| Compound | Symmetry | System | Theory | Result |
|---|---|---|---|---|
| Zr6FeZn | C2/m | neutral Zn vacancy, 32-atom cell, from the pure elements | MACE-MPA-0 (machine-learned potential) | formation energy 1.00 eV |
| (10-10)-oriented YCoGa surface | No. 189 | 6.0 Å slab | SevenNet-0 (machine-learned potential) | surface energy 1.26 J/m2 |